Calculated properties

According to ωB97M-V//ωB97X-D3(BJ), the splitting of a free CCl$_4$ molecule into neutral CCl$_3$ and Cl fragments (remark: not checked against measurements) has a bond dissociation energy at 0 K of 2.92 eV.
According to PBE0-D3(BJ)//ωB97X-D3(BJ), the splitting of a free HfI$_3$ molecule into neutral HfI$_2$ and I fragments (remark: not checked against measurements; includes a large, rough spin-orbit shift) has a bond dissociation energy at 0 K of 3.78 eV.
At the PBE0-D3(BJ)//ωB97X-D3(BJ) level, the splitting of a free Si(SiH$_3$)Cl$_3$ molecule into neutral Si(SiH$_3$)Cl$_2$ and Cl fragments (remark: not checked against measurements) shows a bond dissociation energy at 0 K of 4.49 eV.
According to B2GP-PLYP-D3(BJ)//ωB97X-D3(BJ), the splitting of a free TaCl$_3$Br molecule into neutral TaCl$_2$Br and Cl fragments (remark: not checked against measurements; a ground state's spin is unsure) has a bond dissociation energy at 0 K of 4.53 eV.
At the B2GP-PLYP-D3(BJ)//ωB97X-D3(BJ) level, the splitting of a free SnF(OH)$_3$ molecule into neutral Sn(OH)$_3$ and F fragments (remark: not checked against measurements) shows a bond dissociation energy at 0 K of 4.77 eV.
According to ωB97M-V//ωB97X-D3(BJ), cleavage of the GaCl$_3$–CO bond in gas-phase GaCl$_3$(CO) (remark: not checked against measurements) has a bond dissociation energy at 0 K of 0.29 eV.
According to PBE0-D3(BJ)//ωB97X-D3(BJ), the splitting of a free V(O)H molecule into neutral VH and O fragments (remark: not checked against measurements) has a bond dissociation energy at 0 K of 6.06 eV.
At the r2SCAN-D4//ωB97X-D3(BJ) level, the gas-phase dissociation Se(OH)(OMe) → Se(OMe) + OH (remark: not checked against measurements) shows a bond dissociation energy at 0 K of 2.78 eV.
At the ωB97M-V//ωB97X-D3(BJ) level, the gas-phase dissociation Pt(CO)2(SMe2) → Pt(CO)2 + Me2S (remark: not checked against measurements) shows a bond dissociation energy at 0 K of 0.73 eV.
According to r2SCAN-D4//ωB97X-D3(BJ), cleavage of the (CF$_3$)$_2$CFCO–C$_2$F$_5$ bond in gas-phase C$_6$F$_{12}$O (parent molecule: perfluoro(2-methyl-3-pentanone)) (remark: not checked against measurements) has a bond dissociation energy at 0 K of 3.02 eV.
At the PBE0-D3(BJ)//ωB97X-D3(BJ) level, cleavage of the MnBr–CO bond in gas-phase MnBr(CO) (remark: not checked against measurements) shows a bond dissociation energy at 0 K of 0.74 eV.
At the CCSD(T)//ωB97X-D3(BJ) level, the gas-phase dissociation CdH2 → CdH + H (remark: not checked against measurements) shows a bond dissociation energy at 0 K of 3.03 eV.
According to CCSD(T)//ωB97X-D3(BJ), the gas-phase dissociation InH2(NEt2) → InH2 + NEt2 (remark: not checked against measurements) has a bond dissociation energy at 0 K of 2.79 eV.
At the PBE0-D3(BJ)//ωB97X-D3(BJ) level, the splitting of a free TiCl$_2$I molecule into neutral TiClI and Cl fragments (remark: not checked against measurements) shows a bond dissociation energy at 0 K of 4.40 eV.
According to ωB97M-V//ωB97X-D3(BJ), the gas-phase dissociation Ti(NEtMe)3 → Ti(NEtMe)2 + NEtMe (remark: not checked against measurements) has a bond dissociation energy at 0 K of 3.51 eV.
According to PBE0-D3(BJ)//ωB97X-D3(BJ), cleavage of the HfCl$_3$–NiPr$_2$ bond in gas-phase HfCl$_3$(NiPr$_2$) (remark: not checked against measurements) has a bond dissociation energy at 0 K of 4.21 eV.
At the CCSD(T)//ωB97X-D3(BJ) level, the gas-phase dissociation ScMe2(OH) → ScMe(OH) + CH3 (remark: not checked against measurements) shows a bond dissociation energy at 0 K of 3.04 eV.
At the r2SCAN-D4//ωB97X-D3(BJ) level, the gas-phase dissociation SiMe2(SMe) → SiMe(SMe) + CH3 (remark: not checked against measurements) shows a bond dissociation energy at 0 K of 2.20 eV.
At the ωB97M-V//ωB97X-D3(BJ) level, the splitting of a free ReOCl molecule into neutral ReO and Cl fragments (remark: not checked against measurements; a ground state's spin is unsure; lacks the spin-orbit correction) shows a bond dissociation energy at 0 K of 4.62 eV.
At the r2SCAN-D4//ωB97X-D3(BJ) level, the gas-phase dissociation GeMeCl3 → GeMeCl2 + Cl (remark: not checked against measurements) shows a bond dissociation energy at 0 K of 3.94 eV.
At the B2GP-PLYP-D3(BJ)//ωB97X-D3(BJ) level, the gas-phase dissociation GeMe2(iPr) → GeMe(iPr) + CH3 (remark: not checked against measurements) shows a bond dissociation energy at 0 K of 2.09 eV.
At the B2GP-PLYP-D3(BJ)//ωB97X-D3(BJ) level, the gas-phase dissociation Ir(C5Me5)(cod) → Ir(C5Me5) + cod (cod: 1,5-cyclooctadiene) (remark: not checked against measurements; a ground state's spin is unsure) shows a bond dissociation energy at 0 K of 5.61 eV.
At the CCSD(T)//ωB97X-D3(BJ) level, the gas-phase dissociation RhMeCl → RhMe + Cl (remark: not checked against measurements; a ground state's spin is unsure) shows a bond dissociation energy at 0 K of 3.31 eV.
At the ωB97M-V//ωB97X-D3(BJ) level, the gas-phase dissociation HfH2Cl → HfH2 + Cl (remark: not checked against measurements; spin-contaminated) shows a bond dissociation energy at 0 K of 5.40 eV.